Simulation summary

compound, symmetry, case, theory, remark, result, observed
Mg2CoRhGa3, Cm, 1 + 1 superlattice, LDA, -, mean density of states in a window of roughly ±0.4 eV centred on E_F 0.469 states/eV per atom, -
Hf2CoIrNi2Si6, R3m, 2 + 2 superlattice, r²SCAN, -, mean density of states in a window of roughly ±0.4 eV centred on E_F 0.307 states/eV per atom, -
trigonal hafnium tin telluride (HfSnTe₄), P3m1, "m/n superlattice, m = 2, n = 2", HSE06, -, mean density of states in a window of roughly ±0.4 eV centred on E_F 0.216 states/eV per atom, -
D022 NbPd₃, I4/mmm, -, HSE06, -, mean density of states in a window of roughly ±0.4 eV centred on E_F 0.354 states/eV per atom, -
AgAu2InBi2, P-4m2, -, PBEsol+D3, -, mean density of states in a window of roughly ±0.4 eV centred on E_F 0.370 states/eV per atom, -
cubic intermetallic ScCu₄Sn, F-43m, -, r²SCAN, -, mean density of states in a window of roughly ±0.4 eV centred on E_F 0.573 states/eV per atom, -
tetragonal intermetallic Ir₂CoNi, I-4m2, -, AM05, -, mean density of states in a window of roughly ±0.4 eV centred on E_F 1.362 states/eV per atom, -
tetragonal intermetallic W₂RhCo, P4/mmm, -, BEEF-vdW, -, mean density of states in a window of roughly ±0.4 eV centred on E_F 0.723 states/eV per atom, -
tetragonal ordered Mg₀.₅Cd₀.₅Te, P4/mmm, -, PBEsol, -, mean density of states in a window of roughly ±0.4 eV centred on E_F 0.326 states/eV per atom, -
tetragonal intermetallic MgZrCo₂Ni₂, P-4m2, "m/n superlattice, m = 2, n = 2", rVV10, -, mean density of states in a window of roughly ±0.4 eV centred on E_F 1.001 states/eV per atom; spin polarisation in the vicinity of the Fermi level -27.33 %; maximum atom-resolved spin moment 0.900 μB; MCA energy (positive for easy-axis anisotropy) -0.042 meV per atom; uniaxial magnetocrystalline anisotropy constant K_u (positive for easy axis) -0.501 MJ/m³; orbital moment of the most magnetic element 0.064 μB, -
ZrTiSi, Pma2, 2 + 2 superlattice, r²SCAN, -, mean density of states in a window of roughly ±0.4 eV centred on E_F 0.783 states/eV per atom, -
orthorhombic intermetallic Ta₃Ru, Cmcm, -, r²SCAN, -, mean density of states in a window of roughly ±0.4 eV centred on E_F 0.545 states/eV per atom, -
trigonal chromium iron nitride (Cr₃Fe₃N₂), P321, "m/n superlattice, m = 1, n = 1", r²SCAN, -, mean density of states in a window of roughly ±0.4 eV centred on E_F 0.786 states/eV per atom; spin polarisation in the vicinity of the Fermi level 8.73 %; maximum atom-resolved spin moment 2.828 μB, -
orthorhombic vanadium tin antimonide (V₂SnSb), Pmmm, "m/n superlattice, m = 1, n = 1", r2SCAN-L, -, mean density of states in a window of roughly ±0.4 eV centred on E_F 0.719 states/eV per atom, -
monoclinic intermetallic TaNb₂In, P2/m, "m/n superlattice, m = 1, n = 1", HSE06, -, mean density of states in a window of roughly ±0.4 eV centred on E_F 0.517 states/eV per atom, -
orthorhombic manganese cobalt silicide (MnCoSi), Pnma, -, r²SCAN, -, mean density of states in a window of roughly ±0.4 eV centred on E_F 0.318 states/eV per atom; spin polarisation in the vicinity of the Fermi level -11.27 %; maximum atom-resolved spin moment 3.439 μB, "ordered moment = 2.6 μB (TiNiSi type, for Mn)"
BaCa2Zn2In2, R-3m, -, rev-vdW-DF2, -, mean density of states in a window of roughly ±0.4 eV centred on E_F 0.527 states/eV per atom, -
monoclinic silver oxide (AgO), C2/m, -, rev-vdW-DF2, -, mean density of states in a window of roughly ±0.4 eV centred on E_F 0.436 states/eV per atom, -
tetragonal intermetallic CuRuAl₂, P4/mmm, "m/n superlattice, m = 4, n = 4", MN15-L, -, mean density of states in a window of roughly ±0.4 eV centred on E_F 0.393 states/eV per atom, -
orthorhombic intermetallic Hf₂Ti₂In, Pmmn, "m/n superlattice, m = 2, n = 2", v2-sregTM, -, mean density of states in a window of roughly ±0.4 eV centred on E_F 1.133 states/eV per atom, -
rhombohedral intermetallic Sc₄CoZnAl₂, R-3m, -, BEEF-vdW, -, mean density of states in a window of roughly ±0.4 eV centred on E_F 0.564 states/eV per atom; spin polarisation in the vicinity of the Fermi level 13.02 %; maximum atom-resolved spin moment 1.121 μB, -
orthorhombic intermetallic Pt₅In, Cmmm, -, r²SCAN, "doubtful: the average over energy may be far from the value at the Fermi level itself, and can even change the other way", mean density of states in a window of roughly ±0.4 eV centred on E_F 0.785 states/eV per atom, -
orthorhombic niobium ruthenium oxide (NbRuO₄), Pmn2₁, "m/n superlattice, m = 2, n = 2", PBEsol, -, mean density of states in a window of roughly ±0.4 eV centred on E_F 0.456 states/eV per atom, -
tetragonal TaSbRh₆, P4/mmm, "m/n superlattice, m = 2, n = 2", optB88-vdW, -, mean density of states in a window of roughly ±0.4 eV centred on E_F 0.681 states/eV per atom, -